DFT results

Task: estimate the GGA-PBE result for cubic SnLi2Cu in No. 225.
Answer: formation energy -0.19 eV/atom

Task: estimate the MACE-MPA-0 (machine-learned potential) result for SnSrTi2O6 in Amm2.
Answer: formation energy -2.90 eV/atom

Task: estimate the GGA-PBE result for cubic MnNaCsH6 in No. 216.
Answer: formation energy -0.02 eV/atom

Q: What does GGA-PBE give for orthorhombic SnMg3Pt3Sb in No. 25?
A: The formation energy is -0.43 eV/atom.

Task: estimate the GGA-PBE result for Lu5NiPb3 in P63/mcm.
Answer: formation energy -0.48 eV/atom

Q: What does LDA give for TaWC2 in C2/m (remark: doubtful: it includes the strain energy of another functional's geometry)?
A: The formation energy is -0.25 eV/atom.

Q: What does LDA give for TiSiS2 in Pmm2 (remark: doubtful: it includes the strain energy of another functional's geometry)?
A: The formation energy is -0.82 eV/atom.

Q: What does LDA give for tetragonal ZnMg2N2 in No. 139 (remark: doubtful: it includes the strain energy of another functional's geometry)?
A: The formation energy is -0.72 eV/atom.